Simulation summary

- ordered InBiSSe₀.₅Te₁.₅ [Imm2]: DFT-PBEsol (remark: doubtful: it relaxed to a cell whose proportions differ from the given one's by over 8%) DOS within ~0.4 eV of E_F 0.474 states/eV per atom, ΔE_mix vs. Imm2 In₄S₂SeTe₃ and Imm2 Bi₄S₂SeTe₃ 12.42 meV/atom
- Pd₄AgAu₂ [C2/c]: PET-OMAD-S (machine-learned potential) formation energy from the elements -0.06 eV per atom